crystal & symmetry & functional & F$_{vib}$(50 K) [meV/atom] & F$_{vib}$(100 K) [meV/atom] & F$_{vib}$(200 K) [meV/atom] & F$_{vib}$(298 K) [meV/atom] & F$_{vib}$(600 K) [meV/atom] & F$_{vib}$(1000 K) [meV/atom] \\
\hline
CuSc$_{3}$O & Cmcm, orthorhombic & r²SCAN & 41 & 39 & 25 & 2 & -111 & -319 \\